Zr2MgN3 (P-3m1, trigonal), spin-orbit: if heavy
functional: r²SCAN
electron-phonon resistivity at 300 K along the direction of highest conductivity: 48.90 micro-ohm cm
resistivity anisotropy ρ_max/ρ_min: 3.73
ρ_ph(77 K) from Ziman's formula (r2SCAN, with any SOC correction): 8.05 micro-ohm cm
relative increase in electron-phonon resistivity with temperature at 300 K in r²SCAN (spin-orbit correction included, if any): 0.401 % per K
τ_Drude (300 K, r2SCAN, SOC-corrected where applicable): 3.9 fs
ħω_p (r2SCAN, incl. any SOC correction): 4.39 eV

Nb6Si5(141) (Ibam, orthorhombic)
functional: r²SCAN
E_surf: 2.20 J/m2

SnTiCu2Na4O8 (P-1, triclinic)
functional: r2SCAN+U, with HSE06's ε∞
static dielectric constant κ: 14.7

Ga3InY2O9 (P6_3cm, hexagonal)
functional: r²SCAN
volumetric mass density: 5.95 g/cc
E_compound − E_competing phases: 66 meV atom⁻¹
cohesive energy: 5.61 eV per atom

IrHo6O12(21-31) (R-3, rhombohedral)
functional: r²SCAN
E_surf: 1.18 J/m2

SbAsTe3 (R3m, rhombohedral), temperature: 300
functional: Boltzmann equation in r2SCAN+rVV10
mean ratio of phonon line width to phonon frequency at 300 K (DFT-BTE, r2SCAN): 13.90 %

V2Mo3O14 (P3)
functional: DD-r2SCANH with spin-orbit coupling
calculated E_gap: 3.71 eV

HgMgO2 (R-3m, rhombohedral)
functional: HSE
atomic volume: 13.4 Å³/atom

HgSrNaKSbAs (Pmc2_1, orthorhombic)
functional: HSE06 with spin-orbit coupling
E_g^dir − E_g (HSE06+SOC): 0.00 eV

Cr3Mg16S19 (R3, rhombohedral)
functional: HSE
calculated minimum direct band gap: 1.80 eV

Si11As4 (P-3m1, trigonal)
functional: r²SCAN
total magnetic moment per atom: 0.00 μB per atom

Ba2RhCd (P21/m)
functional: r²SCAN
shear modulus G: 8 GPa
Young's modulus E: 21 GPa